Calculated properties

| Formula | Space group | System | Functional | Remark | Result |
|---|---|---|---|---|---|
| monoclinic Au2CrInO4 | C2/m | - | r2SCAN0 | not the ground state | net moment 0.00 μB per atom |
| trigonal PbRuTeO6 | P312 | (0001) plane strained biaxially by -1% | HSE | - | net moment 0.22 μB per atom |
| ZnLaNi2As2 | P-3m1 | - | HISS | - | calculated band gap 0.00 eV |
| orthorhombic SrMg2Se3 | Immm | - | r2SCAN+D3(BJ) | - | hole mass (harmonic mean over directions) 0.428 m_e |
| NaLuSb2O6 | R3 | - | r2SCAN+D3(BJ)-ATM | - | static permittivity 14.1 |
| ZrHfIr6 | P4/mmm | - | DFT-LDA | - | density of states within about 0.2 eV of the Fermi level 0.738 states/eV per atom |
| orthorhombic ordered Ba0.5Sr0.5Mg2Cu2 | Cmmm | - | HSE | - | bulk modulus 37 GPa |
| TlScTe2 | R3m | - | HISS | - | calculated smallest direct gap 1.767 eV; hole mass (harmonic mean over directions) 0.207 m_e |
| LuScAu2O6 | P2/m | - | HISS+SOC | - | calculated smallest direct gap 2.746 eV |
| Nb2CrRu | Fm-3m | - | GGA-PBEsol | - | bulk modulus 246 GPa |
| rhombohedral ordered Mg0.8Zn0.2O | R3m | - | vdW-DF-cx | doubtful: it includes the strain energy of another functional's geometry | energy of formation -2.51 eV per atom |
| tetragonal ordered LiCl0.5I0.5 | I-42d | (001) plane strained biaxially by +1.5% | GGA-PBEsol | - | volume 25.6 Å³ per atom |
| tetragonal RuIrNiAl3 | P4mm | - | SevenNet-l3i5 (machine-learned potential) | - | volume 13.2 Å³ per atom |
| Au3B2 | R-3c | - | PET-OMAD-S (machine-learned potential) | without LO-TO splitting | top optical phonon 863 cm⁻¹ |
| hexagonal ordered Mg0.25Cd0.75B2 | P6/mmm | - | HSE | - | calculated band gap 0.00 eV |
| rhombohedral ordered Mg0.5Cd0.5CN2 | R-3m | superlattice with 1/1 periodicity | GGA-PBEsol | - | calculated band gap 2.89 eV |